An O atom (bonded to 4 In at 2.18 to 2.31 Å) in In-Zn-O in the amorphous phase (In:Zn at. ratio 5:1) (quenched sample no. 6, free of defects) was studied in r2SCAN with semicore states (remark: such values missed their lab check; a learned potential made the glass), where its quadrupole coupling C_Q of ¹⁷O equals 1.80 MHz.

Within r2SCAN-D4/SMD//B3LYP-D4, the aqueous etch step in which HF2⁻ breaks the Si-O bond of the Si(OH)3-OSi(CH3)3 cluster (a model for a silylated oxide or low-k layer) (3 additional explicit water molecules, 1 M etchant, associative mechanism) (remark: this method missed its lab check) is found to have a Gibbs energy of the reactant complex relative to the separated reactants (25 °C) of -0.2 kJ/mol, a Gibbs energy of the first transition state relative to the separated reactants (Si-F forms and H transfer, 25 °C) of 86.3 kJ/mol, a Gibbs energy of the intermediate relative to the separated reactants (adduct, 25 °C) of 37.8 kJ/mol and a Gibbs energy of the product complex relative to the separated reactants (25 °C) of -2.4 kJ/mol.

Within HSE06 ΔSCF on r2SCAN+rVV10 geometries, a surface N atom (bonded to 2 H and Si, and to Si of the adsorbate; donating an H bond to N; level with the adsorbate-free surface's top heavy atom; one of 2 alike) beside intact adsorbed SiH2Cl2 on β-Si3N4 (10-10) with surface densities of 4.5 nm⁻² for NH2 and 4.5 nm⁻² for NH (θ = 0.76 nm⁻²) (remark: its lab check passed, but had no case like this) is found to have a core-level N 1s binding energy (from the vacuum level of the adsorbate-free surface, calibrated to one measured line) of 403.44 eV and a core-level N 1s binding-energy shift (relative to the substrate's own line) of 2.04 eV.

Within HSE06 on r2SCAN geometries, an In atom (neighbours O at 2.04, 2.07, 2.10 and 2.41 Å; nearest metal Zn at 2.93 Å; 1.41 Å from the defect) at an O vacancy (charge +1; the missing O was bonded to 1 In and 2 Ga; nearest metals In at 1.4 Å, Ga at 2.0 Å, Ga at 2.4 Å, In at 3.3 Å and Zn at 3.5 Å) in amorphous In-Ga-Zn oxide (In:Ga:Zn = 2:3:1) (remark: a learned potential made the glass; this form is never the stable one in HSE06) is found to have a net s spin on the atom (in its PAW sphere) of 0.049 electrons, a net p spin on the atom (in its PAW sphere) of 0.049 electrons and a net d spin on the atom (in its PAW sphere) of 0.013 electrons.

Within r2SCAN, an added Rh atom in a-Si:H (H content 10 at.%) (averaged over the lowest-energy site in each cell) (remark: not checked against measurements; a learned potential made the glass; a charge between them is left out, as it didn't stay on the guest) is found to have a transition level above valence band (+1/-1) of 0.54 eV.

Hf0.5Zr0.5O2 (polar orthorhombic Pca2₁) doped with Al on 6.25% of the cation sublattice and charge-balanced by vacancies on 1.56% of O sites (in-plane cell vectors of the polar phase's (001) plane scaled by +1% biaxial strain, own orientation of lowest energy, one special quasi-random Hf15Zr15Al2O63 cell) was studied in HSE06 on r2SCAN+rVV10 geometries (remark: not checked against measurements), where its computed band gap (counting any defect levels) equals 5.13 eV.

A Zn atom (neighbours O at 1.92, 1.96 and 2.02 Å; nearest metal Zn at 2.76 Å; 4.76 Å from the defect) with the most spin in its sphere at an O vacancy holding one H (charge 0; as H on metal; the missing O was bonded to 4 Zn; nearest metals Zn at 1.8 Å, Zn at 1.9 Å, Zn at 2.1 Å, Zn at 2.4 Å and Zn at 3.6 Å) in Ga-Zn-O in the amorphous phase (Ga:Zn at. ratio 1:5) was studied in HSE06 on r2SCAN geometries (remark: not checked against measurements; a learned potential made the glass; the isotropic part lacks core polarization; this form is never the stable one in HSE06), where its isotropic ⁶⁷Zn hyperfine coupling equals 422 MHz, its principal ⁶⁷Zn hyperfine value (smallest in size) equals 410 MHz, its principal ⁶⁷Zn hyperfine value (middle in size) equals 411 MHz and its principal ⁶⁷Zn hyperfine value (largest in size) equals 446 MHz.

Within LAK on r2SCAN geometries, an O atom (bonded to 3 In and 1 Zn; 3.23 Å from the defect) at an O vacancy with one H 2.3 Å away (charge -1; as H on metal; the missing O was bonded to 2 In and 2 Zn; the metals nearest to the vacant site are Zn at 1.6 Å, In at 1.8 Å, Zn at 1.9 Å, In at 2.3 Å and Ga at 3.4 Å) in a-InGaZnO4 cooled at a rate of 270 × 10¹² K/s (remark: such values missed their lab check; a learned potential made the glass; it may ionize in a larger cell; metals trap two of the electrons, and in HSE06 such forms are almost never as stable as charge +1) is found to have a quadrupole coupling C_Q of ¹⁷O of -1.88 MHz.

A Zn atom (bonded to 4 O; 3.58 Å from the defect) at an O vacancy holding one H (charge -1; as H on metal; the missing O was bonded to 1 Ga and 2 Zn; nearest metals Zn at 1.3 Å, Zn at 2.0 Å, Ga at 2.7 Å, Ga at 3.2 Å and Ga at 3.4 Å) in Ga-Zn-O in the amorphous phase (Ga:Zn at. ratio 1:2) was studied in r2SCAN (remark: not checked against measurements; a learned potential made the glass; metals trap two of the electrons, and in HSE06 such forms are almost never as stable as charge +1; without the cell's charged background, about 0.2 eV higher per unit of positive charge; with the core hole its sign may differ), where its initial-state Zn 1s binding-energy shift (relative to its element's mean in the defect-free film) equals -0.01 eV and its initial-state Zn 1s binding-energy shift (relative to the same atom without the defect) equals -0.10 eV.

An O atom (neighbours Ga at 1.91 Å (which has 3 O), Zn at 1.94 Å (4 O), Zn at 2.11 Å (4 O), Zn at 2.13 Å (4 O); 2.37 Å from the defect) at an O vacancy (charge 0; the missing O was bonded to 2 Ga and 1 Zn; nearest metals Ga at 1.4 Å, Ga at 1.5 Å, Zn at 2.1 Å, Zn at 3.1 Å and Ga at 3.1 Å) in amorphous Ga-Zn oxide (Ga:Zn = 2:1) was studied in LAK ΔSCF on r2SCAN geometries (remark: not checked against measurements; a learned potential made the glass), where its core-level O 1s binding-energy shift (relative to its element's mean in the defect-free film) equals -0.12 eV.

A substitutional S impurity at the Sb site (S_Sb) in zinc blende gallium antimonide [F-43m, #216] (q = +1) was studied in PBEsol (remark: the host's gap nearly or wholly closes in this functional), where its on-site force constant of S (in any direction) equals 5.1 eV/Å².

Within LAK on r2SCAN geometries, the metal atom (of those within 4 Å) whose 1s level changes most at an O vacancy (charge +2) in amorphous 1:4:1 indium-gallium-zinc oxide (remark: such values missed their lab check, which had only other elements; a learned potential made the glass; some sites include a lasting rearrangement of the glass) is found to have a size of the quadrupole coupling C_Q of ¹¹⁵In (mean over 5 sites where that is In) of 280 MHz, a size of the quadrupole coupling C_Q of ¹¹⁵In (lowest of 5 sites where that is In) of 169 MHz, a size of the quadrupole coupling C_Q of ¹¹⁵In (highest of 5 sites where that is In) of 344 MHz and a scatter (1σ) of the size of the quadrupole coupling C_Q of ¹¹⁵In (over 5 sites where that is In) of 67 MHz.